Calculated properties

PBEsol on HSE06 geometries gives a manganese atom occupying a gallium lattice site in zinc-blende GaAs (charge 0, spin 2, about C3v symmetry, nucleus: As with 3 Ga at 2.43 to 2.44 Å and 1 Mn at 2.52 Å, 2.52 Å from the atom with the most spin) (remark: rough, as it's sensitive to the k-mesh; the isotropic part lacks core polarization; in a test radical the isotropic part was over 25% off the all-electron value) an A_iso(⁷⁵As) of 0.59 MHz and a ⁷⁵As dipolar hyperfine coupling A_dip (A∥ = A_iso + 2A_dip) of -8.63 MHz.